DFT results

1. BiBrMnS2 (C2/m): r²SCAN G-modulus 25.4 GPa, E-modulus 63.2 GPa, Poisson ratio 0.25, density ρ 5.71 g cm⁻³, incompressibility K 40.4 GPa, universal anisotropy index A^U 0.37
2. Mg2NiO3 (P-3m1): r2SCAN+U G-modulus 126 GPa, E-modulus 306 GPa, Poisson ratio 0.22, density ρ 4.65 g cm⁻³, incompressibility K 181 GPa, universal anisotropy index A^U 0.02
3. Li2O2Pd (Immm): r²SCAN G-modulus 48.6 GPa, E-modulus 126 GPa, Poisson ratio 0.29, density ρ 4.91 g cm⁻³, incompressibility K 98.0 GPa, universal anisotropy index A^U 1.8; vs measured: density = 4.85 g/cm³ (Li2CuO2 type, single crystal, X-ray density, single-crystal X-ray diffraction)
4. CaGa2LaPd2 (P-3m1): r²SCAN G-modulus 17.0 GPa, E-modulus 46.9 GPa, Poisson ratio 0.38, density ρ 6.68 g cm⁻³, incompressibility K 54.4 GPa, universal anisotropy index A^U 1.1
5. Al8Fe4Nd (I4/mmm): r²SCAN G-modulus 84.0 GPa, E-modulus 201 GPa, Poisson ratio 0.19, density ρ 4.99 g cm⁻³, incompressibility K 109 GPa, universal anisotropy index A^U 0.29
6. Ag2SSe2Te (Cc): r2SCAN+rVV10 G-modulus 10.7 GPa, E-modulus 27.3 GPa, Poisson ratio 0.27, density ρ 6.24 g cm⁻³, incompressibility K 10.4 GPa, universal anisotropy index A^U 5.3
7. Ta2FeAl3 (P63/mmc): r²SCAN G-modulus 124 GPa, E-modulus 299 GPa, Poisson ratio 0.21, density ρ 9.29 g cm⁻³, incompressibility K 172 GPa, universal anisotropy index A^U 0.00
8. CoNb4P (P4/mcc): r²SCAN G-modulus 109 GPa, E-modulus 278 GPa, Poisson ratio 0.27, density ρ 8.18 g cm⁻³, incompressibility K 204 GPa, universal anisotropy index A^U 0.00; vs measured: density = 8.2 g/cm³ (Nb4CoSi type, X-ray density, X-ray diffraction)